First-principles data

r²SCAN+rVV10 gives KTl2SbCl6 (R3) an electrons per atom (filled shells, K 3p) of 6.0, a band centre from the valence band top (filled shells, K 3p) of -12.10 eV, an electrons per atom (filled shells, Tl 6s) of 2.0, a band centre from the valence band top (filled shells, Tl 6s) of -3.35 eV, an electrons per atom (filled shells, Tl 6p) of 0.7 and an electrons per atom (filled shells, Sb 5s) of 1.9.

r²SCAN+rVV10 predicts that Hg3ReF6 (C2/m) has a sizes of spin moments (with spin-orbit coupling, Re) of 0.87 μB and a net spin moment (with spin-orbit coupling) of 1.92 μB per formula unit.